At the DFT (r2SCAN) level, interfacial Si at coincident Mo(110)/TiN(001) (most energetically favourable site, 1 impurity atom per 0.84 nm², cell matching 12:10, misorientation 26.2°, strain on TiN -1.9%/-4.1%) (remark: an idealized interface, with no sites tried inside the TiN) shows a solute-to-nearest-Mo distance for the Si solute of 2.43 Å, a solute-to-nearest-Ti distance for the Si solute of 2.54 Å, a Bader charge of solute Si of -0.84 e and a Si solute Voronoi volume of 12.7 Å3.